* orthorhombic AuCu4Sn3 intermetallic (Pmm2): r²SCAN+SOC density of states within about 0.4 eV of the Fermi level 0.385 states/eV per atom